Calculated properties

| crystal | system | theory | remark | effective thin-film piezoelectric coefficient d33,f (substrate-clamped, along the surface normal) [pm/V] |
|---|---|---|---|---|
| polar orthorhombic (Pca21) HfO₂ with Ca on 3.12% of the cation sites and compensating vacancies on 1.56% of the O sites | (001) thin film under +1% epitaxial strain, equal biaxial, one Hf₃₁CaO₆₃ SQS supercell, single-domain, Cartesian 1 along the longest lattice vector of the polar cell, 3 along +P with fluorite as the zero of polarization | r²SCAN+rVV10 | not checked against measurements | -4.19 |
| Zn-Ti co-doped wurtzite AlN with 8.33% Zn and 8.33% Ti on the cation sites | (0001) film, +1% epitaxial strain, one Al₄₀Zn₄Ti₄N₄₈ SQS supercell, single-domain state | r2SCAN | the same calculation in r2SCAN+rVV10 missed its lab check | 6.30 |
| Mg-Ta co-doped wurtzite AlN with 25% Mg and 12.5% Ta on the cation sites | (0001) film, -2% epitaxial strain, one Al₃₀Mg₁₂Ta₆N₄₈ SQS supercell, single-domain state | r2SCAN | the same calculation in r2SCAN+rVV10 missed its lab check | 4.92 |
| polar orthorhombic (Pca21) Hf₀.₅Zr₀.₅O₂ with Sc on 12.5% of the cation sites and compensating vacancies on 3.12% of the O sites | (001) thin film under +2% epitaxial strain, equal biaxial, one Hf₁₄Zr₁₄Sc₄O₆₂ SQS supercell, single-domain, Cartesian 1 along the longest lattice vector of the polar cell, 3 along +P with fluorite as the zero of polarization | r²SCAN+rVV10 | not checked against measurements | -4.27 |
| polar orthorhombic (Pca21) Hf0.5Zr0.5O2 with Ca on 3.12% of the cation sites and compensating vacancies on 1.56% of the O sites | (111) film at +2% biaxial strain, one quasi-random Zr16Hf15CaO63 cell, single domain, axis 1 the long one and 3 along the polarization as counted from fluorite | PBEsol | not checked against measurements | 0.38 |
| polar o-phase of ZrO₂ (Pca2₁) | single-domain (001) epitaxial film at 0% in-plane biaxial strain, 1 ∥ long axis, 3 ∥ polarization defined relative to the fluorite phase | r²SCAN+rVV10 | not checked against measurements | -4.42 |
| polar orthorhombic (Pca21) Hf₀.₅Zr₀.₅O₂ with Y on 6.25% of the cation sites and compensating vacancies on 1.56% of the O sites | (111) thin film under -3% epitaxial strain, equal biaxial, one Hf₁₅Zr₁₅Y₂O₆₃ SQS supercell, single-domain, Cartesian 1 along the longest lattice vector of the polar cell, 3 along +P with fluorite as the zero of polarization | r²SCAN+rVV10 | not checked against measurements | -4.92 |
| polar orthorhombic (Pca21) HfO₂ with Sc on 6.25% of the cation sites and compensating vacancies on 1.56% of the O sites | (001) thin film under 0% epitaxial strain, equal biaxial, one Hf₃₀Sc₂O₆₃ SQS supercell, single-domain, Cartesian 1 along the longest lattice vector of the polar cell, 3 along +P with fluorite as the zero of polarization | r²SCAN+rVV10 | not checked against measurements | -3.08 |
| wurtzite ZnO with Be on 25% of the cation sites | (0001) film at +3% biaxial strain, one quasi-random Zn36Be12O48 cell, single domain | r2SCAN | the same calculation in r2SCAN+rVV10 missed its lab check | 8.53 |
| wurtzite AlN with La on 33.3% of the cation sites | (0001) film at -3% biaxial strain, one quasi-random Al32La16N48 cell, single domain | PBEsol | the same calculation in r2SCAN+rVV10 missed its lab check; functionals disagree widely | 2.43 |
| polar orthorhombic (Pca21) ZrO₂ with Ce on 12.5% of the cation sites | (111) thin film under 0% epitaxial strain, equal biaxial, one Zr₂₈Ce₄O₆₄ SQS supercell, single-domain, Cartesian 1 along the longest lattice vector of the polar cell, 3 along +P with fluorite as the zero of polarization | PBEsol | not checked against measurements | -2.28 |
| polar orthorhombic (Pca21) ZrO₂ with Si on 6.25% of the cation sites | (001) thin film under -2% epitaxial strain, equal biaxial, one Zr₃₀Si₂O₆₄ SQS supercell, single-domain, Cartesian 1 along the longest lattice vector of the polar cell, 3 along +P with fluorite as the zero of polarization | PBEsol | not checked against measurements; functionals disagree widely | -3.91 |